hybrid DFT (HSE06) predicts that a scandium-on-hafnium substitution neighboring an yttrium-on-hafnium substitution in baddeleyite-type HfO2 (charge -1, spin 1/2, about C1 symmetry, nucleus: O with 1 Sc at 2.15 Å and 2 Hf at 2.17 to 2.22 Å, with the most spin) (remark: this charge is never the stable one) has a ¹⁷O HFC principal value Aii (lowest in magnitude) of 75.7 MHz, an intermediate-magnitude principal value of the ¹⁷O hyperfine tensor of 76.3 MHz, a ¹⁷O principal hyperfine coupling constant (largest in magnitude) of -285 MHz and an A_iso^core(¹⁷O) of 102 MHz.